r2SCAN gives a (1 0 0)-oriented surface of Ag5Pt4 [I4/mmm] (thickness t = 8.5 Å) a mean distance to the nearest neighbour of 2.755 Å, a distance between the film's outermost nuclei of 7.173 Å and a shortest distance between two atoms of 2.659 Å.
r2SCAN gives a (1 1 1)-oriented surface of L12 Ni3Ge (thickness t = 8.1 Å) a mean distance to the nearest neighbour of 2.468 Å, a distance between the film's outermost nuclei of 6.252 Å and a shortest distance between two atoms of 2.462 Å.
r2SCAN predicts that a (0 1 0)-oriented surface of RhHfAs [Pnma] (thickness t = 7.8 Å) has a mean distance to the nearest neighbour of 2.527 Å, a distance between the film's outermost nuclei of 6.481 Å and a shortest distance between two atoms of 2.399 Å.
r2SCAN gives the (100) surface of IrCuZnGa [I-4m2] (3.8 Å film) a mean distance to the nearest neighbour of 2.475 Å, a distance between the film's outermost nuclei of 2.566 Å and a shortest distance between two atoms of 2.446 Å.
HSE06 gives a (1 1 0)-oriented surface of caesium peroxide [Cmce] (thickness t = 8.0 Å) a mean distance to the nearest neighbour of 2.140 Å, a distance between the film's outermost nuclei of 6.724 Å and a shortest distance between two atoms of 1.473 Å.
r2SCAN predicts that a (0 1 0)-oriented surface of GaIn2Mg3 [Cmmm] (thickness t = 20.4 Å) has a mean distance to the nearest neighbour of 3.006 Å, a distance between the film's outermost nuclei of 18.28 Å and a shortest distance between two atoms of 2.937 Å.
HSE06 gives a (0 0 1)-oriented surface of AgRb2PS4 [P-1] (thickness t = 10.1 Å) a mean distance to the nearest neighbour of 2.430 Å, a distance between the film's outermost nuclei of 8.310 Å and a shortest distance between two atoms of 2.016 Å.
HSE06+D3 predicts that a 2D slab of ordered InTe0.5Se0.5 [P-3m1] (1-layer) has a mean distance to the nearest neighbour of 2.739 Å, a height between the outermost atoms of 5.406 Å and a lattice constant a of 4.173 Å.
r2SCAN gives the (11-20) surface of mitrofanovite Pt3Te4 [R-3m] (4.0 Å film) a mean distance to the nearest neighbour of 2.528 Å, a distance between the film's outermost nuclei of 2.175 Å and a shortest distance between two atoms of 2.498 Å.
r2SCAN gives the (100) surface of CsK2OsO4 [I-4m2] (9.6 Å film) a mean distance to the nearest neighbour of 2.181 Å, a distance between the film's outermost nuclei of 8.287 Å and a shortest distance between two atoms of 1.792 Å.
PBEsol predicts that the (001) surface of RhGe [Pnma] (12.9 Å film) has a mean distance to the nearest neighbour of 2.445 Å, a distance between the film's outermost nuclei of 11.73 Å and a shortest distance between two atoms of 2.425 Å.
r2SCAN predicts that a (1 0 0)-oriented surface of Hf4CN [I4_1md] (thickness t = 11.3 Å) has a mean distance to the nearest neighbour of 2.212 Å, a distance between the film's outermost nuclei of 10.38 Å and a shortest distance between two atoms of 2.141 Å.
PBEsol gives a (1 0 0)-oriented surface of Ir2EuSi2 [I4/mmm] (thickness t = 4.1 Å) a mean distance to the nearest neighbour of 2.459 Å, a distance between the film's outermost nuclei of 2.228 Å and a shortest distance between two atoms of 2.318 Å.
r2SCAN gives a (0 0 1)-oriented surface of Sc2YTe4 [C2/m] (thickness t = 12.8 Å) a mean distance to the nearest neighbour of 2.829 Å, a distance between the film's outermost nuclei of 12.43 Å and a shortest distance between two atoms of 2.654 Å.
PBEsol gives a (0 0 1)-oriented surface of ThPo2Br2 [C2/m] (thickness t = 13.5 Å) a mean distance to the nearest neighbour of 2.952 Å, a distance between the film's outermost nuclei of 11.44 Å and a shortest distance between two atoms of 2.881 Å.
PBEsol gives the (010) surface of Ca2FeMoO6 [P21/c] (5.5 Å film) a mean distance to the nearest neighbour of 1.918 Å, a distance between the film's outermost nuclei of 4.946 Å and a shortest distance between two atoms of 1.793 Å.
r2SCAN predicts that a (11-20)-oriented surface of Bi2PtSe [R-3m] (thickness t = 4.0 Å) has a mean distance to the nearest neighbour of 2.691 Å, a distance between the film's outermost nuclei of 2.297 Å and a shortest distance between two atoms of 2.678 Å.
r2SCAN predicts that a (0 0 1)-oriented surface of MnTa2 [I4/mmm] (thickness t = 4.8 Å) has a mean distance to the nearest neighbour of 2.577 Å, a distance between the film's outermost nuclei of 2.732 Å and a shortest distance between two atoms of 2.577 Å.
r2SCAN gives a (11-20)-oriented surface of FeTaB4 [P6/mmm] (thickness t = 7.7 Å) a mean distance to the nearest neighbour of 1.920 Å, a distance between the film's outermost nuclei of 6.162 Å and a shortest distance between two atoms of 1.717 Å.
r2SCAN gives a (1 0 1)-oriented surface of Au4Pd2Ca [I4/mmm] (thickness t = 12.7 Å) a mean distance to the nearest neighbour of 2.773 Å, a distance between the film's outermost nuclei of 11.01 Å and a shortest distance between two atoms of 2.707 Å.
r2SCAN predicts that a (0 0 1)-oriented surface of niobium(IV) oxide [P2_1/c] (thickness t = 7.6 Å) has a mean distance to the nearest neighbour of 1.926 Å, a distance between the film's outermost nuclei of 7.016 Å and a shortest distance between two atoms of 1.876 Å.
r2SCAN+D3(BJ) gives a 2D slab of β-indium(II) selenide (1-layer) a mean distance to the nearest neighbour of 2.645 Å, a height between the outermost atoms of 5.334 Å and a lattice constant a of 4.016 Å.
r2SCAN predicts that a (11-20)-oriented surface of InY2P [R-3m] (thickness t = 5.8 Å) has a mean distance to the nearest neighbour of 2.845 Å, a distance between the film's outermost nuclei of 4.164 Å and a shortest distance between two atoms of 2.724 Å.
PBEsol predicts that a (1 0 0)-oriented surface of Fe2SrNAs [Cmcm] (thickness t = 5.8 Å) has a mean distance to the nearest neighbour of 2.032 Å, a distance between the film's outermost nuclei of 3.981 Å and a shortest distance between two atoms of 1.685 Å.
HSE06 predicts that a (0 1 0)-oriented surface of ThLi2K2S4 [C2/m] (thickness t = 4.1 Å) has a mean distance to the nearest neighbour of 2.549 Å, a distance between the film's outermost nuclei of 3.985 Å and a shortest distance between two atoms of 2.338 Å.
r2SCAN gives the (11-20) surface of Y2TeS [P63/mmc] (6.0 Å film) a mean distance to the nearest neighbour of 2.738 Å, a distance between the film's outermost nuclei of 4.677 Å and a shortest distance between two atoms of 2.605 Å.
r2SCAN gives a (1 1 0)-oriented surface of In8Ag [I4/mmm] (thickness t = 13.9 Å) a mean distance to the nearest neighbour of 3.195 Å, a distance between the film's outermost nuclei of 11.70 Å and a shortest distance between two atoms of 3.173 Å.
r2SCAN predicts that the (110) surface of Ta2WCu [P4/mmm] (6.9 Å film) has a mean distance to the nearest neighbour of 2.688 Å, a distance between the film's outermost nuclei of 4.534 Å and a shortest distance between two atoms of 2.680 Å.
r2SCAN predicts that a (1 1 0)-oriented surface of alpha-CV2 (thickness t = 7.1 Å) has a mean distance to the nearest neighbour of 1.946 Å, a distance between the film's outermost nuclei of 5.847 Å and a shortest distance between two atoms of 1.892 Å.
HSE06 gives a (11-20)-oriented surface of ordered K0.5Na0.5GeAs [P3m1] (thickness t = 5.7 Å) a mean distance to the nearest neighbour of 2.640 Å, a distance between the film's outermost nuclei of 5.123 Å and a shortest distance between two atoms of 2.335 Å.
r2SCAN gives a (0 1 0)-oriented surface of M'-type ytterbium orthotantalate (thickness t = 10.7 Å) a mean distance to the nearest neighbour of 1.950 Å, a distance between the film's outermost nuclei of 9.949 Å and a shortest distance between two atoms of 1.845 Å.
r2SCAN gives a (10-10)-oriented surface of Ni2IrSb6 [P-31m] (thickness t = 11.5 Å) a mean distance to the nearest neighbour of 2.502 Å, a distance between the film's outermost nuclei of 9.577 Å and a shortest distance between two atoms of 2.441 Å.